DFT results

* La12Co6Ag in Im-3: r²SCAN electrons per atom (filled shells, La 5d) 2.3, band centre from the Fermi level (filled shells, La 5d) -1.48 eV, electrons per atom (filled shells, La 4f) 0.2, band centre from the Fermi level (filled shells, La 4f) -1.20 eV, electrons per atom (filled shells, Co 3d) 7.9, band centre from the Fermi level (filled shells, Co 3d) -1.72 eV
* tetragonal Y4Mg3Pd in P4/mmm: r²SCAN mean Bader charge (Y) 1.15 e, mean Bader charge (Mg) -0.80 e, mean Bader charge (Pd) -2.20 e
* tetragonal LaNiPO in P4/nmm: r²SCAN wavelength (dip in reflectance) 570 nm, reflectance (dip in reflectance) 25 %
* ZnZr4S8 in R-3m: r²SCAN colour CIELAB (L*) 61, colour CIELAB (a*) -6, colour CIELAB (b*) -11, colour CIELAB (C*) 13
* tetragonal Ca2YW2O8(AsO4) in I4_1/a: HSE06 calculated band gap 5.46 eV
* tetragonal Ru2NbSi in P4/mmm: r²SCAN wavelength (dip in reflectance) 490 nm, reflectance (dip in reflectance) 49 %
* Ba2SbS3 in Immm: r2SCAN+rVV10 absorption of a small sphere in water (400 to 700 nm) 10 μm²/μm³, absorption of a small sphere in water (700 to 1350 nm) 13 μm²/μm³
* orthorhombic Ba3Al11 in Immm: r²SCAN permittivity at 633 nm (ε1) -5.4, permittivity at 633 nm (ε2) 28